Calculated properties

Calculations on AgCu4NiSn2 (Pm) (+2% biaxial strain in the (010) plane, other dimensions held) with WC yield a DOS within ~0.2 eV of EF of 0.406 states/eV per atom, an E(ε) − E(0) of 9.491 meV atom⁻¹ and a half-trace of the in-plane stress tensor (compression negative) of 4.850 GPa.
Calculations on SnFeU (P6̄2m) with DFT (LDA) (remark: doubtful) yield a net magnetic moment μ of 0.36 μB/atom.
With optB86b-vdW, we obtain for PbPtU (P6̄2m) a net magnetic moment μ of 0.90 μB/atom.
In the lab, WS2 (R3m) shows a smallest direct gap of 2.06 eV (3R, 77 K, A exciton transition energy, exciton binding not added). Calculations on 3R-tungsten disulfide (R3m) with r2SCAN+D3(BJ) yield a calculated min. direct gap of 1.972 eV.